Calculated properties

Na4Au3Al [R3m], element: Al by r2SCAN, with a core hole → mean EB(Al 2p3/2) with the core hole included 72.40 eV, site-to-site spread in Al 2p3/2 binding energy (max − min) 0.00 eV